Simulation summary

Y<sub>2</sub>ScGa<sub>6</sub> (P6/mmm), (10-10) surface plane, 12.7 Å film
functional: DFT-LDA
work function: 4.33 eV

LaCu<sub>3</sub>O<sub>4</sub> (Pm-3n)
functional: r2SCAN+rVV10
DOS near E<sub>F</sub> (about ±0.4 eV): 0.401 states/eV per atom

Si<sub>7</sub>C<sub>4</sub>Ge<sub>3</sub> (P1), P-on-C substitution (PC) (site 1 of 4), 1 in 8
functional: DFT (PBEsol)
substitution energy: -0.02 eV

CrZn<sub>7</sub>Ir (Imm2)
functional: r2SCAN meta-GGA
DOS near E<sub>F</sub> (about ±0.4 eV): 0.364 states/eV per atom
spin polarisation near the Fermi level: 3.59 %
maximum local spin moment: 3.524 μB
CrIr<sub>8</sub>–CrZn<sub>8</sub> mixing energy (I4/mmm endmembers as reference): -67.22 meV atom⁻¹